Calculations on Ag2HgSiSe4 (I-42m) with r²SCAN yield a softest optical mode frequency at q = 0 (negative if unstable) of 15.44 1/cm. With r²SCAN, we obtain for CaMg5As4 (P-3m1) (-4.5% biaxial strain in the (10-10) plane) a softest optical mode frequency at q = 0 (negative if unstable) of 72.34 1/cm. Calculations on ordered In0.5Ga0.5P0.5Sb0.5 (R3m) (on the lattice of InGaAsSb) with PET-MAD-S 1.6 (machine-learned potential) yield a softest optical mode frequency at q = 0 (negative if unstable) of 36.11 1/cm. Calculations on Hf2WC3 (P-3m1) with GGA-PBEsol yield a softest optical mode frequency at q = 0 (negative if unstable) of 93.30 1/cm. With PET-MAD-S 1.6 (machine-learned potential), we obtain for In5GaP6 (C222) a softest optical mode frequency at q = 0 (negative if unstable) of 67.09 1/cm, a κ_l,avg (300 K) of 37.71 W m-1 K-1 and a mean phonon thermal conductivity κ_ph at room temperature, excluding phonon-isotope scattering of 38.18 W m-1 K-1. With SevenNet-0 (machine-learned potential), we obtain for Mg3GeS4 (I-42m) a softest optical mode frequency at q = 0 (negative if unstable) of 75.06 1/cm. With r²SCAN, we obtain for MgPd5 (Cmmm) (+2.4% biaxial strain in the (001) plane) a softest optical mode frequency at q = 0 (negative if unstable) of 103.8 1/cm. With HISS, we obtain for Sc4As3S (Cmmm) a softest optical mode frequency at q = 0 (negative if unstable) of 116.5 1/cm. With r²SCAN, we obtain for CaBe2PAs (I4mm) a softest optical mode frequency at q = 0 (negative if unstable) of 98.67 1/cm. Calculations on Ag2HgGeTe4 (I-42m) with PET-OMat-S (machine-learned potential) yield a softest optical mode frequency at q = 0 (negative if unstable) of 24.32 1/cm. With GGA-PBEsol, we obtain for HfHgS2 (P3m1) a softest optical mode frequency at q = 0 (negative if unstable) of 13.70 1/cm. Calculations on MgSnF6 (P312) with vdW-DF2 yield a softest optical mode frequency at q = 0 (negative if unstable) of 124.4 1/cm. With PET-OMat-S (machine-learned potential), we obtain for MgCu2ZrTe4 (I-42m) a softest optical mode frequency at q = 0 (negative if unstable) of 40.67 1/cm. With rVV10, we obtain for ε-InSe (+1% uniaxial strain along [11-20]) a softest optical mode frequency at q = 0 (negative if unstable) of 18.88 1/cm. With PET-OMat-S (machine-learned potential), we obtain for NiAg (R-3m) a softest optical mode frequency at q = 0 (negative if unstable) of 56.36 1/cm. With rVV10, we obtain for HfVSe4 (P2/m) a softest optical mode frequency at q = 0 (negative if unstable) of 75.70 1/cm. With GGA-PBEsol, we obtain for ordered PbGe0.5Sn0.5 (P3m1) (-1.6% biaxial strain in the (0001) plane) a softest optical mode frequency at q = 0 (negative if unstable) of 17.89 1/cm. Calculations on La2Hf2O7 (C2/m) with GGA-PBEsol yield a softest optical mode frequency at q = 0 (negative if unstable) of 74.20 1/cm. With HISS, we obtain for Cs4RbCuO2Te (P4/mmm) (+1.12% shear strain between [110] and [001]) a softest optical mode frequency at q = 0 (negative if unstable) of 31.39 1/cm. Calculations on Pt3Cd2Cu (P-3m1) with GGA-PBEsol yield a softest optical mode frequency at q = 0 (negative if unstable) of 37.46 1/cm. Calculations on Ga5N4Sb (Imm2) (on the lattice of Ga5N4As) with GGA-PBEsol yield a softest optical mode frequency at q = 0 (negative if unstable) of 62.72 1/cm. With r²SCAN, we obtain for Sn2SiGe5 (Cm) a softest optical mode frequency at q = 0 (negative if unstable) of 49.44 1/cm. With PET-MAD-S 1.6 (machine-learned potential), we obtain for BeHgS2 (R3m) a softest optical mode frequency at q = 0 (negative if unstable) of 57.61 1/cm, a κ_l,avg (300 K) of 3.888 W m-1 K-1, an in-plane (⊥ c) lattice thermal conductivity at room temperature of 4.060 W m-1 K-1, a c-axis κ_lat at room temperature of 3.545 W m-1 K-1 and a mean phonon thermal conductivity κ_ph at room temperature, excluding phonon-isotope scattering of 3.911 W m-1 K-1. Calculations on TiO2 (C2/m) (on the lattice of ZrO2) with r²SCAN yield a softest optical mode frequency at q = 0 (negative if unstable) of -301.3 1/cm, a mean high-frequency relative permittivity of 5.641 and a long-wavelength refractive index n_∞ averaged over polarisation directions of 2.375. In experiments on unstrained TiO2 (phase not stated), the refractive index is 2.6 (at 1060 nm, 298 K). In experiments on unstrained TiO2 (rutile, P42/mnm), the electronic permittivity is 7 (single crystal, direction not clearly stated).